compound & space group & theory & mass density [g/cm³] & ΔE vs. competing phases [meV/atom] & cohesive energy [eV atom⁻¹] & DOS(E$_{F}$) [per eV per atom] \\
\hline
Fe$_{4}$CoAl$_{2}$ & R-3m & DFT-r2SCAN & 6.67 & 72 & 4.56 & 0.71 \\
YCo$_{9}$Si$_{2}$ & I4$_{1}$/amd & DFT-r2SCAN & 7.65 & 96 & 4.89 & 0.70 \\